crystal & space group & case & functional & remark & energy per atom referenced to the C2-ordered phase with 100% unlike pairs [meV per atom] \\
\hline
SeS & P1 & P1 order with 33% unlike pairs & PET-MAD-S 1.6 (machine-learned potential) & doubtful: it includes the strain energy of another functional's geometry & -23.13 \\